[HSE06] 4H-SiC (P63mc), O on C's site next to Sc on Si's site, in its lowest form at each charge (remark: not checked against measurements): P_min (q = -1, EF at VBM), lowest principal value of the elastic dipole tensor Pij (P > 0 for expansion) = 7.6 eV, intermediate principal value of the elastic dipole tensor (positive = expansive) for charge state -1, Fermi level at the VBM = 9.8 eV, P_max(q = -1, EF = E_VBM), largest eigenvalue of the elastic dipole tensor (positive = expansion) = 30.8 eV